First-principles data

substitutional Re on the Mo site in freestanding 2H-MoS2 monolayer / rev-vdW-DF2 (remark: depends on the cell's size; a lower bound, as the guest's own compounds aren't counted; not checked against measurements) / formation energy when neutral (Mo-rich, with Re from hcp Re) 1.92 eV / formation energy when neutral (S-rich, with Re from hcp Re) -0.76 eV